{"compound": "TaPd3(001) slab", "space_group": "P2_1/m", "system": "t_film = 9.0 Å", "method": "r²SCAN", "density of states within about 0.2 eV of the Fermi level [states/eV per atom]": 0.685}
{"compound": "Ti3Mo5", "space_group": "C2/m", "system": "(010) surface, 11.2 Å film", "method": "GGA-PBEsol", "density of states within about 0.2 eV of the Fermi level [states/eV per atom]": 1.096}
{"compound": "Ti6TaIn5", "space_group": "Cmmm", "system": "(010) surface, 19.7 Å film", "method": "GGA-PBEsol", "density of states within about 0.2 eV of the Fermi level [states/eV per atom]": 1.041}
{"compound": "Mn2AuN(11-20) slab", "space_group": "R-3m", "system": "t_film = 5.7 Å", "method": "HSE", "density of states within about 0.2 eV of the Fermi level [states/eV per atom]": 0.250, "spin polarisation near the Fermi level [%]": -21.82, "largest spin moment on one atom [μB]": 3.530}
{"compound": "UBC(100) slab", "space_group": "Cmcm", "system": "t_film = 3.6 Å", "method": "r²SCAN", "density of states within about 0.2 eV of the Fermi level [states/eV per atom]": 1.395}
{"compound": "Ni3AgSn2Bi(010) slab", "space_group": "Cm", "system": "t_film = 4.2 Å", "method": "r2SCAN+rVV10", "density of states within about 0.2 eV of the Fermi level [states/eV per atom]": 0.807}
{"compound": "Ti4Fe2As3(010) slab", "space_group": "Amm2", "system": "t_film = 11.1 Å", "method": "GGA-PBEsol", "density of states within about 0.2 eV of the Fermi level [states/eV per atom]": 0.901, "spin polarisation near the Fermi level [%]": -22.73, "largest spin moment on one atom [μB]": 2.342}
{"compound": "FeCoGaSi", "space_group": "F-43m", "method": "r²SCAN", "density of states within about 0.2 eV of the Fermi level [states/eV per atom]": 0.545, "mean Fermi velocity [10⁵ m/s]": 2.095, "shear modulus (Hill average) [GPa]": 106.4, "Young's modulus (Hill average) [GPa]": 277.6, "elastic constant C11 [GPa]": 359.2, "elastic constant C12 [GPa]": 175.1}
{"compound": "SrMgPdSi2(100) slab", "space_group": "I-4m2", "system": "t_film = 8.5 Å", "method": "HSE", "remark": "doubtful", "density of states within about 0.2 eV of the Fermi level [states/eV per atom]": 0.337}
{"compound": "Ta4MoVC6(110) slab", "space_group": "C2/m", "system": "t_film = 8.8 Å", "method": "HSE", "density of states within about 0.2 eV of the Fermi level [states/eV per atom]": 0.341}
{"compound": "CoNiCu2(11-20) slab", "space_group": "R3m", "system": "t_film = 5.0 Å", "method": "GGA-PBEsol", "density of states within about 0.2 eV of the Fermi level [states/eV per atom]": 0.999, "spin polarisation near the Fermi level [%]": -61.19, "largest spin moment on one atom [μB]": 1.881}
{"compound": "HfNbAg", "space_group": "P4/nmm", "system": "(100) surface, 6.8 Å film", "method": "r²SCAN", "density of states within about 0.2 eV of the Fermi level [states/eV per atom]": 1.020}
{"compound": "D03 Ta3W(110) slab", "system": "t_film = 4.6 Å", "method": "MGGAC", "density of states within about 0.2 eV of the Fermi level [states/eV per atom]": 1.290}
{"compound": "SrRuP", "space_group": "P4/nmm", "system": "(100) surface, 10.0 Å film", "method": "r2SCAN+SOC", "density of states within about 0.2 eV of the Fermi level [states/eV per atom]": 0.700}
{"compound": "Sr4Mg3Ag", "space_group": "P4/mmm", "system": "(110) surface, 8.6 Å film", "method": "LDA", "density of states within about 0.2 eV of the Fermi level [states/eV per atom]": 0.848}
{"compound": "La3RhAg2In3(10-10) slab", "space_group": "P-62m", "system": "t_film = 6.5 Å", "method": "r²SCAN", "remark": "doubtful", "density of states within about 0.2 eV of the Fermi level [states/eV per atom]": 0.825}